- dissociation of adsorbed W((CH3)3CN)(N(CH3)2) into W(N(CH3)2)* and (CH3)3CN* on W(110): rev-vdW-DF2 (remark: an earlier saddle may be higher; the saddle is mainly another motion than the bond's breaking) W-C distance in the transition state (breaking bond) 2.60 Å, magnitude of the transition state's imaginary frequency (rigid slab) 67 cm-1, net Bader charge on the adsorbate in the transition state -0.96 e, zero-point correction to the forward barrier -0.03 eV